Computed values

band alignment (HSE06, as a correction to r²SCAN+U) run on CaNiTeO₆(0001) surface (P312), against: GaAs (remark: a learned potential puts a cut that couldn't be used 0.20 J/m² lower) finished: minimum carrier injection barrier from GaAs at the lowest-energy surface in HSE06 = 0.61 eV